1. SnPt3Se8 [P-3m1]: optB88-vdW N(E) within ~0.4 eV of EF 0.192 states/eV per atom
2. TiVPt6 [P4/mmm], Au substituting for Pt (next to 8 Pt and 4 V), 1 in 24: PBEsol N(E) within ~0.4 eV of EF 0.838 states/eV per atom, spin polarisation near the Fermi level 58.36 %, total spin moment ms of the cell 6.101 Bohr magnetons, largest atomic spin magnetic moment 1.520 Bohr magnetons
3. WZnAl2 [I-4m2], neutral Al-on-Zn antisite, 36-atom cell: PBEsol N(E) within ~0.4 eV of EF 0.189 states/eV per atom
4. NbW3Mo2C3 [P3m1], Mn substituting for Nb, 1 in 4: LDA N(E) within ~0.4 eV of EF 0.478 states/eV per atom
5. Mg4GaPb [P4/mmm]: PBEsol N(E) within ~0.4 eV of EF 0.341 states/eV per atom, polycrystalline shear modulus in the Voigt-Reuss-Hill approximation 24.08 GPa, modulus of elasticity (Hill average) 60.51 GPa, c11 73.93 GPa, c12 20.89 GPa, c13 27.96 GPa
6. Zr12NiSi11 [Imm2]: r2SCAN N(E) within ~0.4 eV of EF 0.420 states/eV per atom
7. Sc3Hf3MnTeSe [P-6]: SCAN+rVV10 N(E) within ~0.4 eV of EF 0.751 states/eV per atom, spin polarisation near the Fermi level -2.37 %, largest atomic spin magnetic moment 1.922 Bohr magnetons
8. TiCu7Al5 [C2], Si substituting for Al (next to 6 Cu), 1 in 10: TM N(E) within ~0.4 eV of EF 0.356 states/eV per atom
9. NbRhSi [Pnma], neutral Rh vacancy, 24-atom cell: r2SCAN N(E) within ~0.4 eV of EF 0.449 states/eV per atom
10. TiTaPt2Al4 [Pmm2]: GAM N(E) within ~0.4 eV of EF 0.675 states/eV per atom
11. V5Ga2Si [Fmmm]: LDA N(E) within ~0.4 eV of EF 0.636 states/eV per atom
12. PtSeTe [P-3m1]: r2SCAN N(E) within ~0.4 eV of EF 0.313 states/eV per atom
13. Ti3Rh [Cmcm], Zr_Ti (site 1 of 2), 1/24 substitution: BEEF-vdW N(E) within ~0.4 eV of EF 1.084 states/eV per atom
14. Sr2Pd4Ge3Si [P-4m2], neutral Ge_Pd (site 2 of 3), 30 atoms per supercell: TM N(E) within ~0.4 eV of EF 0.449 states/eV per atom
15. BaIrPdO6 [P312], neutral Ba_i, 27 atoms per supercell: PBEsol N(E) within ~0.4 eV of EF 0.534 states/eV per atom, spin polarisation near the Fermi level -4.59 %, total spin moment ms of the cell 5.08 Bohr magnetons, largest atomic spin magnetic moment 0.676 Bohr magnetons
16. Zr2Pt3NiSi4 [P-4m2], neutral Va_Si (site 2 of 3), 40 atoms per supercell: r2SCAN N(E) within ~0.4 eV of EF 0.444 states/eV per atom
17. Ag2Cu2Al [P3m1]: PBEsol N(E) within ~0.4 eV of EF 0.293 states/eV per atom, polycrystalline shear modulus in the Voigt-Reuss-Hill approximation 47.37 GPa, modulus of elasticity (Hill average) 126.4 GPa, c11 188.5 GPa, c12 105.2 GPa, c13 85.37 GPa
18. Ti2IrAl3 [P63/mmc]: AM05 N(E) within ~0.4 eV of EF 0.968 states/eV per atom, spin polarisation near the Fermi level -0.54 %, largest atomic spin magnetic moment 0.330 Bohr magnetons
19. V3Sn [P4/mmm], In_Sn, 1/8 substitution: PBEsol N(E) within ~0.4 eV of EF 0.946 states/eV per atom
20. ScTi2Fe3 [P4/mmm], vanadium dopant on a Ti site, 1/8 substitution: r²SCAN+rVV10 N(E) within ~0.4 eV of EF 0.502 states/eV per atom
21. Ca6Sc2Cu5Au3 [I4mm]: WC N(E) within ~0.4 eV of EF 0.684 states/eV per atom
22. Ti4N2PSb [P-6m2], O_P, 1/4 substitution: r2SCAN N(E) within ~0.4 eV of EF 0.539 states/eV per atom
23. Nb2Ru6B [Fm-3m]: PBEsol N(E) within ~0.4 eV of EF 0.712 states/eV per atom
24. Co4Fe3Ni [P-6m2]: WC N(E) within ~0.4 eV of EF 1.317 states/eV per atom, spin polarisation near the Fermi level -35.49 %, largest atomic spin magnetic moment 2.383 Bohr magnetons
25. Ca6InO8 [Fm-3m], neutral In_Ca, 30 atoms per supercell: r2SCAN N(E) within ~0.4 eV of EF 0.433 states/eV per atom
26. Au5Cu [P-62m], Zn_Au (next to 9 Au and 3 Cu), 1/30 substitution: PBEsol (remark: doubtful: the average over energy may be far from the value at the Fermi level itself, and can even change the other way) N(E) within ~0.4 eV of EF 0.332 states/eV per atom
27. ErPtSb [F-43m], neutral Va_Sb, 24 atoms per supercell: HSE06 (remark: doubtful: the run may have ended in a false, metastable or unconverged electronic or spin state) N(E) within ~0.4 eV of EF 0.292 states/eV per atom, spin polarisation near the Fermi level -59.91 %, total spin moment ms of the cell 24.23 Bohr magnetons
28. fcc Zr, Hf_Zr, 1/27 substitution: LDA N(E) within ~0.4 eV of EF 1.496 states/eV per atom
29. Mg2RuPt9 [P4/mmm]: PBEsol N(E) within ~0.4 eV of EF 0.967 states/eV per atom
30. Pt2CuGa [P4/mmm]: HSE06 N(E) within ~0.4 eV of EF 0.186 states/eV per atom
31. AuIn [P63/mmc], Pb_In, 1/16 substitution: HSE03 N(E) within ~0.4 eV of EF 0.345 states/eV per atom
32. D022 NbAl3 [I4/mmm], In_Al (site 2 of 2), 6.67% In doping: HSE06 N(E) within ~0.4 eV of EF 0.134 states/eV per atom